{"compound": "carbon on the oxygen site with added fluorine near the interface of a-SiO2 on a-InGaZnO4", "system": "d_int = 5.4 Å (in a-InGaZnO4, from interface #1)", "method": "HISS", "remark": "one site in one model; shallow levels aren't counted; includes a wider rearrangement of the stack", "equilibrium trap charge state with EF at Ev of a-InGaZnO4 [e]": 5, "charge state of lowest formation energy at the conduction band minimum of amorphous InGaZnO4 [e]": 3}